Computed values

- Pt2Bi5 (space group C2/c, #15): r2SCAN volume 27.5 Å^3/atom
- SmNiSi2 (space group Cmcm, #63): r2SCAN average vacancy-set energy 1.90 eV